DFT results

Task: estimate the rev-vdW-DF2 result for *MoF6 + *Si → *MoF5 + *SiF on MoSi2(110), tetragonal, Mo/Si-terminated (remark: a lower path, on which other bonds change too, may exist; the barrier may be too low, as DFT didn't follow the whole path).
Answer: length of the breaking Mo-F bond in the transition state 2.53 angstrom, fluorine-silicon distance in the activated complex (bond being formed) 1.95 angstrom, absolute value of the transition-state imaginary frequency, frozen slab 98 cm-1, net Bader charge on the adsorbate in the activated complex -0.85 e and zero-point vibrational energy correction to the forward reaction barrier -0.02 eV

Q: What does LAK on r2SCAN geometries give for a Ga atom (bonded to 4 O at 1.82 to 1.87 Å) in amorphous InGaO_x (In/Ga = 1/2) (sample 4, generated by quenching, no defect introduced) (remark: such values missed their lab check; a learned potential made the glass)?
A: The C_Q (e²qQ/h) of ⁷¹Ga is -19.1 MHz.

Task: estimate the r2SCAN meta-GGA result for a freestanding 1.19-nm-thick (111)-oriented thin film of gold (Fm-3m, No. 225) (thickness: 5 atomic layers, top-side adsorbate: ordered O at 6.8 atoms/nm², temperature: 300 K, transport direction: [1-21]) (remark: not checked against measurements; partly reconstructed from the ideal cut; the adsorbed layer is unstable against desorbing as molecules).
Answer: conductance per unit width in the ballistic limit (Fermi energy shifted by -0.2 eV) 9.97 G₀/nm, conductance per unit width in the ballistic limit (Fermi energy shifted by -0.1 eV) 9.97 G₀/nm, conductance per unit width in the ballistic limit (Fermi energy shifted by +0.1 eV) 9.39 G₀/nm and conductance per unit width in the ballistic limit (Fermi energy shifted by +0.2 eV) 9.05 G₀/nm

Q: What does RPBE//rev-vdW-DF2 give for *SiH3N(CH3)2 decomposition to *N(CH3)2 + *SiH3 over the Si-terminated (10-12) facet of NbSi2 already covered by 6.5 Br adatoms per nm² (lateral cell area: 1.53 nm²) (remark: the surface itself rearranges)?
A: The E_TS relative to the gas-phase reactant is 3.08 eV.

Q: What does HSE06 hybrid DFT give for an interfacial N dangling bond backed by three Ga, with F added, in SiO2 on the polar faces of GaN (1.1 Å inside GaN from interface 2, SiO2/GaN on the (000-1) N face) (remark: one site in one model)?
A: The net spin moment of the cell at charge 0 is 0.00 Bohr magnetons, the shortest bond length of the F atom, to N, charge state 0 is 1.422 angstrom and the IAO-based partial atomic charge on F at total charge 0 is -0.18 e.

Task: estimate the LAK with a full core hole on r2SCAN geometries result for an O atom (neighbours Ga at 1.85 Å (which has 4 O), Zn at 1.98 Å (4 O), Zn at 1.98 Å (4 O), Zn at 2.33 Å (5 O)) in amorphous GaZnO_x (Ga/Zn = 1/5) (defect-free quenched configuration #7, spectral broadening 1 eV, measured ZnO peak used as the energy calibration standard) (remark: such values missed their lab check; a learned potential made the glass).
Answer: photon energy at which the O K-edge absorption cross section first reaches 0.25 Mb 532.21 eV, normalized first moment of the O K-edge XAS spectrum over 528–548 eV 538.48 eV, 1st peak energy in O K-XANES (of 2 peaks) 535.5 eV and hν at the 2nd of 2 O K-edge absorption maxima 544.8 eV

Q: What does PBEsol on r2SCAN geometries give for Cr in solid solution in titanium diboride (P6/mmm, No. 191) (rich limits from the elemental reference phases or the onset of spontaneous vacancy formation, neglecting secondary compound phases) (remark: the same calculation in r2SCAN missed its lab check; may not be converged with the cell's size; this route is in doubt)?
A: The Q (V_Ti mechanism, equilibrium, Ti-rich, from the most stable site) is 11.06 eV and the B-rich equilibrium activation enthalpy of diffusion via V_Ti, with its most stable site as the zero of energy is 7.67 eV.

Task: estimate the LC-ωPBE-D3(BJ)/SMD//B3LYP-D4 result for the aqueous cleavage of the Si-O bond of Si(OH)2F-OSiH3 (a cluster model of SiO2) by OH⁻ (6 further explicit waters, etchant at 1 mol/L, associative path) (remark: this method missed its lab check).
Answer: largest free energy barrier at 25 °C measured from the reactants or any preceding minimum 57.4 kJ mol⁻¹ and per-bond log10 TST rate (rate in s⁻¹) for 1 M etchant at T = 25 °C 2.7

Q: What does r2SCAN+rVV10 give for the etch step (*Ge)2(*GeH)Ge(OH) + HBr(g) → (*Ge)2(*GeH)GeBr + H2O(g) (HBr replacing OH) on Ge(100)-(2×1), with one OH and one H on each dimer, and every OH on the same side of the row (at the Ge that starts bonded to O at 1.80, Ge at 2.44, Ge at 2.45 and Ge at 2.52 Å, whose 1.80 Å bond breaks, 1.28 nm² cell) (remark: this method missed its lab check on barriers; a higher saddle may lie on the way; the saddle covers only a later part of the step)?
A: The ΔE‡ measured from the separated reactants is -0.79 eV and the overall activation energy (maximum energy rise from any state to any later state, desorption included) is 0.62 eV.

Q: What does rev-vdW-DF2//r2SCAN+rVV10 give for the removal of one surface atom as H2O(g) on amorphous InGaZnO4 with 7.7 HBr nm⁻² adsorbed on the clean surface (A = 1.16 nm² per surface cell) (remark: not checked against measurements; a rebuilt layer, which a real surface needn't reach; an upper bound; one patch of a glass that a learned potential made)?
A: The lowest-energy removal cost among the sites examined, any ligands taken off the surface is 0.82 eV.

Task: estimate the r2SCAN ΔSCF result for the W_Hf–Si_Hf pair in m-hafnium oxide (charge +2, atom: Si with 4 O at 1.64 to 1.72 Å, part of the defect) (remark: such values missed their lab check; the frozen core may make Si's shifts 10 to 20% too large).
Answer: Si 2p core-level shift with respect to Si_Hf in the 0 charge state 0.26 eV, initial-state Si 2p binding-energy shift with respect to the Si_Hf defect with charge 0 0.22 eV and Si 2p XPS shift due to final-state effects (referenced to silicon substituting for hafnium in the 0 charge state) 0.04 eV

Task: estimate the HSE06 on r2SCAN+rVV10 geometries result for a vacuum-separated Hf0.5Zr0.5O2 (001) slab containing 6 cation planes and constructed from the non-centrosymmetric orthorhombic structure (space group Pca2_1) (adsorbate-free, polar axis c, Hf and Zr ordered in alternate layers, +/− faces defined by the as-cleaved polarization) (remark: not checked against measurements; the film left that phase as it relaxed, and what it became depends on the search).
Answer: vacuum-level shift on going from the negatively to the positively polarised face 0.00 eV

Q: What does HISS give for interstitial H near the interface of HfO2 on Ge(001) (0.4 Å into the Ge from interface 2, the lower (001) face of Ge against HfO2, bonded to 1 O at charge +1, bonded to 1 O at charge -1, Fermi level at the VBM of Ge, against H2 molecules) (remark: one site in one model; its depth differs with its charge; not checked against measurements)?
A: The defect formation energy in charge state +1 is -1.41 eV.

Q: What does r2SCAN+rVV10 give for the etch step *InF + F2(g) → *InF-F + F (on 1 P), where F is shared with In (F2 splitting its F-F bond; once the site has reacted with 1 F2) on clean (110) surface of InP (A = 1.47 nm² per surface cell) (remark: not checked against measurements)?
A: The initial-state adsorption energy E_ads (negative values indicate binding) is -0.24 eV and the reaction energy ΔE_r from the isolated reactants to the product is -6.00 eV.

Task: estimate the r2SCAN+rVV10 result for Cl-substituted hexagonal La2O3(0001), initially bare, with 7.5 O per nm² each swapped for 2 Cl (A = 1.20 nm² per surface cell) (remark: a rebuilt layer, which a real surface needn't reach).
Answer: energy of the highest occupied electronic state in the slab's upper half, with the vacuum level at zero -7.56 eV and LUMO level of the upper half of the slab relative to vacuum -3.80 eV

Q: What does harmonic transition-state theory on rev-vdW-DF2 give for the reaction MoO2Cl2* → MoOCl2* + O* on Mo(110) precovered with 7.1 CO per nm² (1.12 nm² cell) (remark: this method missed its lab check on clean surfaces' barriers; it may split as it lands; may be too fast, as any rise to the separated fragments isn't counted)?
A: The log10(k_f/s⁻¹) at 200 °C is 8.5, the log10(k_f/s⁻¹) at 300 °C is 9.3 and the log10(k_f/s⁻¹) at 400 °C is 9.8.

Q: What does r2SCAN meta-GGA give for N on Si's site with added H near the interface of pseudomorphic Si0.75Ge0.25 on Si(001) (0.3 Å deep in Si0.75Ge0.25, measured from interface 1) (remark: one site in one model; the passivant doesn't stay bonded at the defect; not checked against measurements)?
A: The energy of reaction for passivation, with the atomic chemical potential fixed by H2 molecules and E_F at the centre of the Si0.75Ge0.25 band gap (negative if energy is released) is -0.29 eV.

Task: estimate the r2SCAN-D4/SMD//B3LYP-D4 result for the Zr-O bond cleavage of cluster Zr(OH)3-OZr(OH)3 (modelling ZrO2) by aqueous oxalic acid (3 extra explicit H2O, [etchant] = 1 M, incoming ligand coordinates to the metal first) (remark: this method missed its lab check; the change with temperature is unreliable; the metal has fewer neighbors than in many solids, so may react far more easily than its film; the metal may hold too few waters; ωB97M-V's barriers on metals are below measured ones; forms with a further bridge, which can be much lower, were left out).
Answer: per-bond log10 TST rate (rate in s⁻¹) for 1 M etchant at T = 80 °C 5.7

Task: estimate the r2SCAN meta-GGA result for the v_O–F_O pair in α-tin monoxide (P4/nmm, No. 129) (defect charge of +1) (remark: such values missed their lab check).
Answer: O 1s binding-energy shift from the defect-free crystal in the initial-state approximation (average of 2 atoms 2.9 Å from the defect center) 0.23 eV, O 1s binding-energy shift from the defect-free crystal in the initial-state approximation (average of 2 atoms 3.1 Å from the defect center) 0.41 eV, initial-state O 1s BE shift vs. pristine bulk (one atom, 4.0 Å from defect center) 0.20 eV, initial-state O 1s BE shift vs. pristine bulk (one atom, 4.1 Å from defect center) 0.28 eV, O 1s binding-energy shift from the defect-free crystal in the initial-state approximation (average of 2 atoms 4.8 Å from the defect center) 0.28 eV and initial-state O 1s BE shift vs. pristine bulk (one atom, 4.9 Å from defect center) 0.16 eV

Task: estimate the spin-polarized r2SCAN+rVV10 on geometries relaxed without spin result for a ferroelectric o-phase (Pca21) Hf0.5Zr0.5O2 (001) layer between two grounded Ti-terminated TiN (111) contacts (8 cation planes thick, ordered alloy, rock-salt TiN strained to fit the film, single domain, polarization counted from cubic fluorite, with Si in place of all the outermost cations at its top interface) (remark: not checked against measurements; an interface reacted).
Answer: up-polarity energy with respect to down polarity -0.02 J/m^2

Q: What does r2SCAN+rVV10 give for the 3-cation-layer free-standing (001) slab of α-PbO2-structured SnO2 (Pbcn) (Miller indices referred to a 4.7 × 5.7 × 5.2 Å cell, clean surface) (remark: not checked against measurements)?
A: The interlayer spacing between cation layers 1 and 2 (numbered from the surface, averaged over both faces) is 2.614 angstrom.

Task: estimate the HSE06 ΔSCF on r2SCAN+rVV10 geometries result for a surface Ga atom (bonded to 3 N, and to O of the adsorbate; 0.1 Å below the adsorbate-free surface's top heavy atom; one of 2 alike) beside reacted H2O2 (split into HO2 (on Ga) and H (on N)) on clean (10-10) surface of GaN (surface coverage 1.01 nm⁻²) (remark: its lab check passed, but had no case like this; its calibration, in a metal, may not carry over; other products may be lower).
Answer: Ga 2p3/2 binding energy (referenced to the vacuum level of the adsorbate-free surface, calibrated to one measured line) 1121.96 eV

Task: estimate the ωB97M-V/C-PCM//B3LYP-D4 result for Si(SiH3)(OH)2-H + HF2⁻ + NH4⁺ (aq), Si-H bond cleavage (Si cluster) (3 more waters included explicitly, 1 mol dm⁻³ etchant with its components already associated, proceeds associatively) (remark: this method missed its lab check).
Answer: Gibbs energy change ΔG for forming the prereaction complex from the separated reactants at 25 °C 14.9 kJ mol⁻¹, first transition-state free energy referenced to the reactants at infinite separation (silicon–fluorine bond formation, 25 °C) 51.6 kJ mol⁻¹, free energy ΔG of the reaction intermediate referenced to infinitely separated reactants (adduct, 25 °C) 29.9 kJ mol⁻¹, G(TS2) − G(separated reactants) for Si–H cleavage with 2 H transfers at 25 °C 66.9 kJ mol⁻¹ and Gibbs free energy of the product complex relative to the separated reactants at 25 °C -85.1 kJ mol⁻¹

Task: estimate the harmonic transition-state theory on r2SCAN+rVV10//rev-vdW-DF2 result for the reaction ZrI* → Zr* + I* on Si-terminated ZrSi2(021) (axes c < a < b) (remark: the same calculation in rev-vdW-DF2 missed its lab check on barriers).
Answer: log10(k_f/s⁻¹) at 200 °C -0.7, log10(k_f/s⁻¹) at 300 °C 1.6, log10(k_f/s⁻¹) at 400 °C 3.2 and log10 of the reverse reaction rate per site in s⁻¹ at unit coverages and 300 °C 5.6